DFT-r2SCAN predicts that Na2WO4 in Fd-3m has a phonon cut-off frequency ν$_{max}$ of 942 1/cm, a ⟨ω$_{ph}$⟩ of 345 1/cm, a Θ$_D$ from the first moment of the phonon DOS of 662 K, a largest phonon DOS gap of 422 1/cm, a vibrational zero-point energy of 64.2 meV atom⁻¹ and a specific heat at constant volume at 298 K of 0.463 J g⁻¹ K⁻¹.
DFT-r2SCAN predicts that Ir$_3$Ba$_2$O$_9$ in I23, #197 (remark: may be too low, without LO-TO splitting) has a phonon cut-off frequency ν$_{max}$ of 666 1/cm.
r2SCAN+U predicts that Ga$_4$MnO$_8$ in C2/m, #12 has a phonon cut-off frequency ν$_{max}$ of 813 1/cm, a ⟨ω$_{ph}$⟩ of 404 1/cm, a Θ$_D$ from the first moment of the phonon DOS of 775 K, a largest phonon DOS gap of 0 1/cm, a vibrational zero-point energy of 75.1 meV atom⁻¹ and a specific heat at constant volume at 298 K of 0.506 J g⁻¹ K⁻¹.
r2SCAN+rVV10 predicts that cesium hydrogen sulfide in I4/m, #87 has a phonon cut-off frequency ν$_{max}$ of 2511 1/cm, a ⟨ω$_{ph}$⟩ of 449 1/cm, a Θ$_D$ from the first moment of the phonon DOS of 862 K, a largest phonon DOS gap of 1912 1/cm, a vibrational zero-point energy of 83.5 meV atom⁻¹ and a specific heat at constant volume at 298 K of 0.357 J g⁻¹ K⁻¹.
DFT-r2SCAN predicts that CaCu3O4 in Pm-3n (remark: may be too low, without LO-TO splitting) has a phonon cut-off frequency ν$_{max}$ of 554 1/cm.
r2SCAN+rVV10 gives LiOH·H2O in C2/m a phonon cut-off frequency ν$_{max}$ of 3746 1/cm, a frequency of the highest longitudinal optical (LO) mode at the Γ point of 3736 1/cm, a ⟨ω$_{ph}$⟩ of 1029 1/cm, a Θ$_D$ from the first moment of the phonon DOS of 1973 K, a largest phonon DOS gap of 1050 1/cm and a vibrational zero-point energy of 191.3 meV atom⁻¹.
DFT-r2SCAN predicts that Mg2V2O7 in C2/m has a phonon cut-off frequency ν$_{max}$ of 1031 1/cm, a frequency of the highest longitudinal optical (LO) mode at the Γ point of 1030 1/cm, a ⟨ω$_{ph}$⟩ of 404 1/cm, a Θ$_D$ from the first moment of the phonon DOS of 774 K, a largest phonon DOS gap of 124 1/cm and a vibrational zero-point energy of 75.1 meV atom⁻¹.
DFT-r2SCAN predicts that BiTeO$_4$ in C2, #5 has a phonon cut-off frequency ν$_{max}$ of 741 1/cm, a frequency of the highest longitudinal optical (LO) mode at the Γ point of 741 1/cm, a ⟨ω$_{ph}$⟩ of 326 1/cm, a Θ$_D$ from the first moment of the phonon DOS of 626 K, a largest phonon DOS gap of 15 1/cm and a vibrational zero-point energy of 60.7 meV atom⁻¹.
DFT-r2SCAN gives BaSi$_2$P$_2$ in P4$_2$mc, #105 a phonon cut-off frequency ν$_{max}$ of 485 1/cm, a frequency of the highest longitudinal optical (LO) mode at the Γ point of 480 1/cm, a ⟨ω$_{ph}$⟩ of 251 1/cm, a Θ$_D$ from the first moment of the phonon DOS of 482 K, a largest phonon DOS gap of 33 1/cm and a vibrational zero-point energy of 46.7 meV atom⁻¹.
DFT-r2SCAN predicts that CrEuO$_4$ in I4$_1$/amd, #141 (remark: may be too low, without LO-TO splitting) has a phonon cut-off frequency ν$_{max}$ of 919 1/cm.
DFT-r2SCAN predicts that MgSi$_{16}$O$_{32}$ in P2/m, #10 has a phonon cut-off frequency ν$_{max}$ of 1257 1/cm, a ⟨ω$_{ph}$⟩ of 552 1/cm, a Θ$_D$ from the first moment of the phonon DOS of 1059 K, a largest phonon DOS gap of 227 1/cm, a vibrational zero-point energy of 102.7 meV atom⁻¹ and a specific heat at constant volume at 298 K of 0.745 J g⁻¹ K⁻¹.
r2SCAN+rVV10 predicts that SnHg$_2$Se$_4$ in I-4, #82 has a phonon cut-off frequency ν$_{max}$ of 248 1/cm, a frequency of the highest longitudinal optical (LO) mode at the Γ point of 246 1/cm, a ⟨ω$_{ph}$⟩ of 118 1/cm, a Θ$_D$ from the first moment of the phonon DOS of 225 K, a largest phonon DOS gap of 39 1/cm and a vibrational zero-point energy of 21.9 meV atom⁻¹.
r2SCAN+rVV10 gives ordered BaSe$_{0.5}$S$_{0.5}$ in R-3m, #166 a phonon cut-off frequency ν$_{max}$ of 238 1/cm, a frequency of the highest longitudinal optical (LO) mode at the Γ point of 238 1/cm, a ⟨ω$_{ph}$⟩ of 115 1/cm, a Θ$_D$ from the first moment of the phonon DOS of 221 K, a largest phonon DOS gap of 0 1/cm and a vibrational zero-point energy of 21.4 meV atom⁻¹.
DFT-r2SCAN gives Zr3ON in R-3 a phonon cut-off frequency ν$_{max}$ of 523 1/cm, a ⟨ω$_{ph}$⟩ of 287 1/cm, a Θ$_D$ from the first moment of the phonon DOS of 550 K, a largest phonon DOS gap of 80 1/cm, a vibrational zero-point energy of 53.3 meV atom⁻¹ and a specific heat at constant volume at 298 K of 0.344 J g⁻¹ K⁻¹.
DFT-r2SCAN predicts that V$_3$CuO$_8$ in Cm, #8 (remark: has imaginary modes; may be too low, without LO-TO splitting) has a phonon cut-off frequency ν$_{max}$ of 990 1/cm.
DFT-r2SCAN predicts that Li$_4$O$_3$H$_3$Br in P2$_1$/m, #11 has a phonon cut-off frequency ν$_{max}$ of 3783 1/cm, a frequency of the highest longitudinal optical (LO) mode at the Γ point of 3783 1/cm, a ⟨ω$_{ph}$⟩ of 703 1/cm, a Θ$_D$ from the first moment of the phonon DOS of 1349 K, a largest phonon DOS gap of 2938 1/cm and a vibrational zero-point energy of 130.7 meV atom⁻¹.
r2SCAN+rVV10 predicts that CuC$_6$H$_8$O$_4$·2H$_2$O in P-1, #2 has a phonon cut-off frequency ν$_{max}$ of 3244 1/cm, a frequency of the highest longitudinal optical (LO) mode at the Γ point of 3230 1/cm, a ⟨ω$_{ph}$⟩ of 1139 1/cm, a Θ$_D$ from the first moment of the phonon DOS of 2184 K, a largest phonon DOS gap of 1248 1/cm and a vibrational zero-point energy of 211.7 meV atom⁻¹.
DFT-r2SCAN predicts that K2Cu3P4O12F4 in P21/c has a phonon cut-off frequency ν$_{max}$ of 1201 1/cm, a frequency of the highest longitudinal optical (LO) mode at the Γ point of 1201 1/cm, a ⟨ω$_{ph}$⟩ of 436 1/cm, a Θ$_D$ from the first moment of the phonon DOS of 837 K, a largest phonon DOS gap of 162 1/cm and a vibrational zero-point energy of 81.2 meV atom⁻¹.
DFT-r2SCAN predicts that magnesium germanium nitride in I-42d, #122 has a phonon cut-off frequency ν$_{max}$ of 818 1/cm, a frequency of the highest longitudinal optical (LO) mode at the Γ point of 818 1/cm, a ⟨ω$_{ph}$⟩ of 445 1/cm, a Θ$_D$ from the first moment of the phonon DOS of 854 K, a largest phonon DOS gap of 43 1/cm and a vibrational zero-point energy of 82.8 meV atom⁻¹.
r2SCAN+U predicts that rubidium trichloromanganate in Pm-3m, #221 has a phonon cut-off frequency ν$_{max}$ of 295 1/cm and a frequency of the highest longitudinal optical (LO) mode at the Γ point of 284 1/cm.
r2SCAN+U gives NaNi(SO$_4$)F·2H$_2$O in P2$_1$/m, #11 a phonon cut-off frequency ν$_{max}$ of 3637 1/cm, a frequency of the highest longitudinal optical (LO) mode at the Γ point of 3637 1/cm, a ⟨ω$_{ph}$⟩ of 794 1/cm, a Θ$_D$ from the first moment of the phonon DOS of 1523 K, a largest phonon DOS gap of 1733 1/cm and a vibrational zero-point energy of 147.6 meV atom⁻¹.
r2SCAN+rVV10 predicts that LiClO2 in P42/ncm has a phonon cut-off frequency ν$_{max}$ of 863 1/cm and a frequency of the highest longitudinal optical (LO) mode at the Γ point of 862 1/cm.
r2SCAN+rVV10 predicts that Ag2WS4 in P-42m has a phonon cut-off frequency ν$_{max}$ of 447 1/cm, a ⟨ω$_{ph}$⟩ of 199 1/cm, a Θ$_D$ from the first moment of the phonon DOS of 381 K, a largest phonon DOS gap of 127 1/cm, a vibrational zero-point energy of 37.0 meV atom⁻¹ and a specific heat at constant volume at 298 K of 0.298 J g⁻¹ K⁻¹.
r2SCAN+U gives CaNiO12P4 in #15 a phonon cut-off frequency ν$_{max}$ of 1360 1/cm, a frequency of the highest longitudinal optical (LO) mode at the Γ point of 1345 1/cm, a ⟨ω$_{ph}$⟩ of 521 1/cm, a Θ$_D$ from the first moment of the phonon DOS of 1000 K, a largest phonon DOS gap of 114 1/cm and a vibrational zero-point energy of 96.9 meV atom⁻¹.
DFT-r2SCAN gives IrBiAc$_2$O$_8$ in P-1, #2 a phonon cut-off frequency ν$_{max}$ of 683 1/cm, a ⟨ω$_{ph}$⟩ of 314 1/cm, a Θ$_D$ from the first moment of the phonon DOS of 602 K, a largest phonon DOS gap of 27 1/cm, a vibrational zero-point energy of 58.4 meV atom⁻¹ and a specific heat at constant volume at 298 K of 0.244 J g⁻¹ K⁻¹.
DFT-r2SCAN gives ilmenite-type lithium metaarsenate a phonon cut-off frequency ν$_{max}$ of 781 1/cm, a frequency of the highest longitudinal optical (LO) mode at the Γ point of 779 1/cm, a ⟨ω$_{ph}$⟩ of 443 1/cm, a Θ$_D$ from the first moment of the phonon DOS of 850 K, a largest phonon DOS gap of 0 1/cm and a vibrational zero-point energy of 82.4 meV atom⁻¹.
DFT-r2SCAN gives Bi$_2$YbO$_4$Cl in P4/mmm, #123 a phonon cut-off frequency ν$_{max}$ of 599 1/cm, a ⟨ω$_{ph}$⟩ of 260 1/cm, a Θ$_D$ from the first moment of the phonon DOS of 499 K, a largest phonon DOS gap of 0 1/cm, a vibrational zero-point energy of 48.4 meV atom⁻¹ and a specific heat at constant volume at 298 K of 0.246 J g⁻¹ K⁻¹.
DFT-r2SCAN predicts that PtGd$_2$BaO$_5$ in P4/mbm, #127 has a phonon cut-off frequency ν$_{max}$ of 725 1/cm, a ⟨ω$_{ph}$⟩ of 269 1/cm, a Θ$_D$ from the first moment of the phonon DOS of 517 K, a largest phonon DOS gap of 125 1/cm, a vibrational zero-point energy of 50.1 meV atom⁻¹ and a specific heat at constant volume at 298 K of 0.260 J g⁻¹ K⁻¹.
r2SCAN+U+rVV10 gives Sn2MoF8 in P-1 a phonon cut-off frequency ν$_{max}$ of 642 1/cm, a frequency of the highest longitudinal optical (LO) mode at the Γ point of 642 1/cm, a ⟨ω$_{ph}$⟩ of 240 1/cm, a Θ$_D$ from the first moment of the phonon DOS of 460 K, a largest phonon DOS gap of 82 1/cm and a vibrational zero-point energy of 44.6 meV atom⁻¹.
r2SCAN+rVV10 gives BiGaAl2S6 in C2/c a phonon cut-off frequency ν$_{max}$ of 555 1/cm, a frequency of the highest longitudinal optical (LO) mode at the Γ point of 555 1/cm, a ⟨ω$_{ph}$⟩ of 235 1/cm, a Θ$_D$ from the first moment of the phonon DOS of 451 K, a largest phonon DOS gap of 39 1/cm and a vibrational zero-point energy of 43.7 meV atom⁻¹.
DFT-r2SCAN gives SmOCl in P4/nmm a phonon cut-off frequency ν$_{max}$ of 584 1/cm, a frequency of the highest longitudinal optical (LO) mode at the Γ point of 563 1/cm, a ⟨ω$_{ph}$⟩ of 244 1/cm, a Θ$_D$ from the first moment of the phonon DOS of 469 K, a largest phonon DOS gap of 100 1/cm and a vibrational zero-point energy of 45.5 meV atom⁻¹.
r2SCAN+rVV10 gives ordered CdSe$_{0.5}$S$_{0.5}$ in I-42d, #122 a phonon cut-off frequency ν$_{max}$ of 290 1/cm, a frequency of the highest longitudinal optical (LO) mode at the Γ point of 290 1/cm, a ⟨ω$_{ph}$⟩ of 149 1/cm, a Θ$_D$ from the first moment of the phonon DOS of 287 K, a largest phonon DOS gap of 59 1/cm and a vibrational zero-point energy of 27.8 meV atom⁻¹.